DFT results

formula	case	functional	remark	result
an isolated pair of neutral Sr and Ba atoms	lowest electronic state found, head-on collision, by centre-of-mass energy	scalar-relativistic CCSD(T)	not checked against measurements	minimum approach distance at an energy of 3000 eV 0.4999 Å
isolated neutral Fe–Sr atom pair	lowest state found, impact parameter b = 0, vs. Ecm	scalar-relativistic LDA	not checked against measurements	minimum approach distance at an energy of 1 eV 1.703 Å; minimum approach distance at an energy of 3 eV 1.606 Å; minimum approach distance at an energy of 10 eV 1.428 Å; minimum approach distance at an energy of 30 eV 1.235 Å; minimum approach distance at an energy of 100 eV 1.001 Å; minimum approach distance at an energy of 300 eV 0.797 Å
isolated neutral Li–Sc atom pair	lowest state found, impact parameter b = 0, vs. Ecm	scalar-relativistic MP2	not checked against measurements	minimum approach distance at an energy of 1000 eV 0.2513 Å; minimum approach distance at an energy of 3000 eV 0.1353 Å
isolated neutral Al–Ta atom pair	lowest state found, impact parameter b = 0, vs. Ecm	scalar-relativistic LDA	not checked against measurements; lacks spin-orbit coupling, which matters here	minimum approach distance at an energy of 1 eV 1.842 Å; minimum approach distance at an energy of 3 eV 1.738 Å; minimum approach distance at an energy of 10 eV 1.538 Å; minimum approach distance at an energy of 30 eV 1.296 Å; minimum approach distance at an energy of 100 eV 1.025 Å